First-principles data

crystal & system & theory & remark & lower bound on the transition state's imaginary frequency [cm-1] \\
\hline
a-SiO$_2$ with 4.1 OH/nm² & etch step (*O)2Si(OH)2 + HF(g) + H2O(g) → (*O)SiF(OH)2 + *OH + H2O(g) (HF breaking the Si-O back bond, with H2O as the proton's relay), site with one Si atom initially bonded to four O atoms (1.60, 1.63, 1.64, 1.64 Å), 1.45 nm² surface cell & r²SCAN+rVV10 & one patch of a glass that a learned potential made; one site of one small amorphous model; the surface is metastable, as it has a lower form & 339 \\